{"compound": "CoCl2 adsorbed on Co/Si-terminated CoSi(100) precovered with 8.5 Cl per nm²", "system": "1.17 nm² cell", "method": "rev-vdW-DF2", "remark": "the surface itself rearranges; the layer rearranges into a higher form than its reference, and a lower one may exist; an adsorbed state may be short-lived", "d(Co_ads–Si_surf), shortest [Å]": 2.29, "shortest Co(adsorbate)–Co(surface) bond length [Å]": 2.57, "d(Cl_ads–Co_surf), shortest [Å]": 2.17, "maximum Co–Cl bond distance in the adsorbate [Å]": 2.21}
{"compound": "Co(acac)2 adsorbed on Si-terminated CoSi2(111) precovered with 8.1 H per nm²", "system": "1.49 nm² cell, acac: acetylacetonate", "method": "rev-vdW-DF2", "remark": "the layer has a lower arrangement that the search missed", "d(Co_ads–Si_surf), shortest [Å]": 2.31, "shortest Co(adsorbate)–Co(surface) bond length [Å]": 2.60, "d(C_ads–Co_surf), shortest [Å]": 2.11, "d(O_ads–Si_surf), shortest [Å]": 1.73, "d(C_ads–Si_surf), shortest [Å]": 1.99, "max. C-C bond length (adsorbate) [Å]": 1.52}